{"formula": "gallium monoarsenide (GaAs)", "case": "As–Si complex (As_Ga–Si_Ga), charge +1, Cs symmetry", "xc": "RPBE at r2SCAN's lattice", "remark": "the cell may be too small", "mean Si–As distance over 4 neighbors of the defect Si atom in a 64-site cell with one k-point [Å]": 2.369}